{"compound": "α-cristobalite SiO2(101) surface with 4.9 single silanol groups per nm²", "system": "band of the symmetric C-H stretch of CH3 bonded to O (one mode per cell) at the reacting site after the step O-H* + Hf(MeCp)2Me(OMe) → O-Hf(MeCp)Me(OMe)* + MeCpH, 1.6 nm² cell", "method": "DFT-PBEsol", "remark": "not checked against measurements; the product may have lower forms; rough, from few k-points", "IIR per cell (in-plane, x + y) [km/mol]": 110}